DFT results

Q: What does HSE06, with r2SCAN's spin-orbit correction give for orthorhombic ordered Ba$_{2}$Zr$_{0.75}$Ti$_{0.25}$Se$_{0.5}$S$_{3.5}$ (Cmmm) (light: sun, lifetime: 1, gap: HSE06, bands: semilocal)?
A: The calculated energy gap of the cell's light-absorbing material is 1.01 eV.